With DFT (r2SCAN), we obtain for rhombohedral Al<sub>3</sub>GaIn<sub>3</sub>P<sub>7</sub> (space group R3m, #160) a hole effective mass (harmonic mean over directions) of 0.323 m_0.
Calculations on tetragonal SnTl<sub>4</sub>Ca<sub>5</sub> (space group P4/mmm, #123) with DFT (r2SCAN) yield an average DOS within approximately ±0.2 eV of the Fermi level of 0.478 states/eV per atom.
Calculations on tetragonal CuNpPO (space group P4/nmm, #129) (+2.4% strain along [001], no Poisson relaxation) with DFT (PBEsol) yield an average DOS within approximately ±0.2 eV of the Fermi level of 1.389 states/eV per atom, a spin polarization P close to the Fermi level of 94.28 %, a maximum atom-resolved spin moment of 2.717 μ_B, an energy difference ΔE with respect to the unstrained lattice of 4.895 meV per atom and a uniaxial stress (+ tensile, − compressive) of 4.604 GPa.
With Stillinger-Weber (force field), we obtain for CdZn5SSe5 (space group P3m1) (-2.4% uniaxial strain along [11-20]) an atomic volume of 22.9 Å^3/atom.